Calculated properties

solid Pd(C11H5F6N2)(hfac) (C11H5F6N2 has SMILES FC(F)(F)c1cc(C(F)(F)F)c(-c2ccccn2)[n-]1), molecular crystal, sp. gr. P-1, Z(primitive) = 8
functional: rev-vdW-DF2
average Pd-O bond distance: 2.003 angstrom
average Pd-N bond distance: 2.003 angstrom
shortest intermolecular F···H distance: 2.30 angstrom
min. intermol. F-F dist.: 2.57 angstrom
shortest intermolecular F···C distance: 2.89 angstrom
min. intermol. Pd-Pd dist.: 3.32 angstrom